{"formula": "filled skutterudite CaFe4Sb12", "xc": "DFT-r2SCAN", "average Bader volume of Ca [Å^3]": 14.9, "average Bader volume of Fe [Å^3]": 13.5, "average Bader volume of Sb [Å^3]": 26.7}
{"formula": "C10H13N5O4", "sg": "P21", "xc": "r2SCAN+rVV10", "theoretical direct band gap [eV]": 3.81}
{"formula": "In2MoPt9", "sg": "P4/mmm", "xc": "DFT-r2SCAN", "Mo 4d orbital occupancy per atom": 5.0, "centre of gravity of the occupied Mo 4d states with respect to the Fermi energy [eV]": -3.63, "Pt 5d orbital occupancy per atom": 9.0, "centre of gravity of the occupied Pt 5d states with respect to the Fermi energy [eV]": -3.53, "In 5s orbital occupancy per atom": 1.2, "centre of gravity of the occupied In 5s states with respect to the Fermi energy [eV]": -6.62}
{"formula": "CrP4", "sg": "C2/c", "xc": "DFT-r2SCAN", "product of resistivity and electron mean free path along the least favourable axis [×10⁻¹⁶ Ω m²]": 168, "spin polarization of the current [%]": -31}
{"formula": "CoHfInNi", "sg": "F-43m", "xc": "DFT-r2SCAN", "saturation magnetization [T]": 0.37, "spin polarisation at the Fermi level [%]": 48}
{"formula": "BNb4Zn", "sg": "P4/mcc", "xc": "DFT-r2SCAN", "absorption cross section per unit volume of a small sphere in water from 400 to 700 nm [μm²/μm³]": 13, "absorption cross section per unit volume of a small sphere in water from 700 to 1350 nm [μm²/μm³]": 3.7}
{"formula": "C18H8CuF4N2O4", "sg": "P-1", "xc": "r2SCAN+rVV10", "11 component of the elastic stiffness tensor in Voigt notation [GPa]": 34.9, "12 component of the elastic stiffness tensor in Voigt notation [GPa]": 24.5, "13 component of the elastic stiffness tensor in Voigt notation [GPa]": 15.0, "22 component of the elastic stiffness tensor in Voigt notation [GPa]": 29.3, "23 component of the elastic stiffness tensor in Voigt notation [GPa]": 13.0, "33 component of the elastic stiffness tensor in Voigt notation [GPa]": 19.0}
{"formula": "F6InRu", "sg": "C2/m", "xc": "r2SCAN+rVV10", "magnetization M [Bohr magnetons per atom]": 0.00}